First-principles data

We ran PBEsol on LiAgGa2S4 (space group I-42m) (+2.4% biaxial strain in the (001) plane) and found that its volume is 20.5 A^3/atom.

When tetragonal HfCoGe2 (space group P4/nmm) (+3% equibiaxial strain in (110)) is calculated with HSE06, the computed electronic band gap is 0.00 eV.

When Cd2Zn2SSe3 (space group R3m) is calculated with evGW0@r2SCAN, the computed electronic band gap is 1.77 eV.

We ran r2SCAN on orthorhombic NbW3Si8 (space group Pmmm) and found that its DOS within ~0.4 eV of EF is 0.206 states/eV per atom.

We ran r2SCAN on tetragonal lithia (space group P42/mnm) (+1.5% uniaxial strain parallel to [100]) (remark: doubtful: the cell isn't fully relaxed) and found that its computed Eg^dir is 4.342 eV.

We ran LDA on orthorhombic ordered Cd0.5Zn0.5Se0.25Te0.75 (space group Pmm2) and found that its E_f is -0.43 eV per atom.

We ran HSE06 on monoclinic SrCd2PbTeSe3 (space group Pm) and found that its computed Eg^dir is 2.166 eV.

When ThCr2Si2-type SrCo2Si2 (+1% equibiaxial strain in (001)) is calculated with PBEsol, the DOS within ~0.2 eV of EF is 0.529 states/eV per atom, the strain-induced change in total energy is 2.199 meV atom⁻¹ and the average in-plane stress (σxx + σyy)/2 (tensile > 0) is 2.004 GPa.

When trigonal CdHgZn4S6 (space group P3m1) is calculated with r2SCAN (remark: without LO-TO splitting), the highest Γ-point phonon frequency is 337 cm⁻¹.

We ran r2SCAN on orthorhombic ordered In0.8Ga0.2P0.8Sb0.2 (space group Imm2) (pressurized to 4.5 GPa) (remark: without LO-TO splitting) and found that its highest Γ-point phonon frequency is 354 cm⁻¹.

We ran AM05 on cubic In4SbBi3 (space group P-43m) and found that its lowest optical phonon frequency at Γ (imaginary shown as negative) is 25.96 cm⁻¹.

When orthorhombic ordered Cd0.25Zn0.75Se0.75Te0.25 (space group Pmm2) is calculated with HSE06, the computed electronic band gap is 1.74 eV.